Simulation summary

| compound | space group | system | functional | d_min(Cl-Hf) [Å] | Cl–vacancy distance (vacancy on the nearest ideal C site) [Å] |
|---|---|---|---|---|---|
| hafnium carbide | Fm-3m | bound Cl–vacancy pair, with the vacancy on the C site,, Cl coordinated by 6 Hf | DFT-r2SCAN | 2.51 | 0.00 |